{"formula": "LiPd4AgAl2", "sg": "#166", "xc": "DFT (PBEsol)", "remark": "doubtful", "density of states within about 0.4 eV of the Fermi energy [states/eV per atom]": 0.373}
{"formula": "hexagonal ReB2", "case": "molybdenum atom occupying a rhenium lattice site (Mo_Re), 12.5% Mo doping", "xc": "optB88-vdW", "density of states within about 0.4 eV of the Fermi energy [states/eV per atom]": 0.240}